| crystal | space group | case | functional | cell volume per atom [Å^3/atom] |
|---|---|---|---|---|
| tetragonal Tl2SeCl4Br2 | I4/mmm | +1.5% biaxial strain in the (001) plane | DFT-HSE06 | 30.4 |